Computed values

r²SCAN predicts that Co7 Pd2 (P-62m) has a lowest optical phonon at the zone centre (negative if imaginary) of -108.0 cm⁻¹.
N12 gives Ba1 Ca1 Pb1 (P4/nmm) a lowest optical phonon at the zone centre (negative if imaginary) of 49.07 cm⁻¹.
MACE-MPA-0+D3(BJ) (machine-learned potential) gives B2 O6 Tl1 Y1 (R-3) a lowest optical phonon at the zone centre (negative if imaginary) of 96.81 cm⁻¹.
PBEsol gives Nb7 Ta2 (C2/m) a lowest optical phonon at the zone centre (negative if imaginary) of 83.54 cm⁻¹.
EAM (force field) gives Co4 Ti3 (I4/mmm) a lowest optical phonon at the zone centre (negative if imaginary) of 102.9 cm⁻¹.
vdW-DF-cx gives CdLi2SiTe4 (I-42m) a lowest optical phonon at the zone centre (negative if imaginary) of 20.59 cm⁻¹.
PET-MAD-S 1.6 (machine-learned potential) predicts that Al3 Cd2 Ga1 Se8 (C2) has a lowest optical phonon at the zone centre (negative if imaginary) of 42.84 cm⁻¹.
rev-vdW-DF2 predicts that ordered In$_{0.5}$Al$_{0.5}$Sb (R3m) (biaxially strained by +1% in the (0001) plane) has a lowest optical phonon at the zone centre (negative if imaginary) of 39.35 cm⁻¹.
PBEsol predicts that Ge1 In1 Sc1 (Cmcm) has a lowest optical phonon at the zone centre (negative if imaginary) of 58.42 cm⁻¹.
PBEsol predicts that Ag2 Bi1 In3 (Fmm2) has a lowest optical phonon at the zone centre (negative if imaginary) of 47.16 cm⁻¹.
CHGNet 0.3.0 (machine-learned potential) predicts that Ca2 Co1 O2 S2 Zn1 (P3m1) has a lowest optical phonon at the zone centre (negative if imaginary) of 52.24 cm⁻¹.
PET-OMat-S (machine-learned potential) predicts that InAl2BSb4 (P-4m2) has a lowest optical phonon at the zone centre (negative if imaginary) of 37.96 cm⁻¹.
PBEsol predicts that HfRhSn (Pnma) has a lowest optical phonon at the zone centre (negative if imaginary) of 68.67 cm⁻¹.
HSE06 predicts that TaCu (P21/m) has a lowest optical phonon at the zone centre (negative if imaginary) of 86.08 cm⁻¹.
PET-MAD-S 1.6 (machine-learned potential) gives Cu1 Pd2 Pt1 (P4/mmm) a lowest optical phonon at the zone centre (negative if imaginary) of 126.4 cm⁻¹.
rev-vdW-DF2 predicts that In4S2Se3Te (Pm) has a lowest optical phonon at the zone centre (negative if imaginary) of -27.86 cm⁻¹, a reflectance at 589 nm of 35.55 %, a refractive index at 589 nm of 3.770, an extinction coefficient at 589 nm of 0.801, a refractive index at 193 nm of 1.660 and an extinction coefficient at 193 nm of 2.113.
PET-OMat-S+D3(BJ) (machine-learned potential) gives Au2 Cs4 P1 Sb1 (Amm2) a lowest optical phonon at the zone centre (negative if imaginary) of 30.50 cm⁻¹.
PBEsol gives Cd1 H6 Si1 (R-3) a lowest optical phonon at the zone centre (negative if imaginary) of 153.1 cm⁻¹.
SOGGA predicts that Ca2 Lu2 O5 (P4/mmm) has a lowest optical phonon at the zone centre (negative if imaginary) of -162.9 cm⁻¹.
PET-OMat-S (machine-learned potential) predicts that Ce3FeIn (Pm-3m) has a lowest optical phonon at the zone centre (negative if imaginary) of 50.87 cm⁻¹.
PET-OMAD-S (machine-learned potential) predicts that C2 Mo1 Zr2 (P-6m2) has a lowest optical phonon at the zone centre (negative if imaginary) of -69.60 cm⁻¹.
PBEsol predicts that Co1 Pd1 Pt1 Ru1 (Pmmm) has a lowest optical phonon at the zone centre (negative if imaginary) of 129.2 cm⁻¹.
PBEsol predicts that Mg1 Pb1 S1 Se1 (P-6m2) (biaxially strained by -0.8% in the (0001) plane) has a lowest optical phonon at the zone centre (negative if imaginary) of 38.99 cm⁻¹.
r²SCAN gives Ag2 Bi2 Cu1 Fe1 O8 (P-4) a lowest optical phonon at the zone centre (negative if imaginary) of -144.1 cm⁻¹.